Q: What does DSH give for Li4CuNBrCl in No. 44 (-0.5% biaxial strain in the (010) plane)?
A: The theoretical energy band gap is 3.8 eV.

Task: estimate the DFT-r2SCAN result for In2AgZn in No. 6.
Answer: theoretical energy band gap 0.0 eV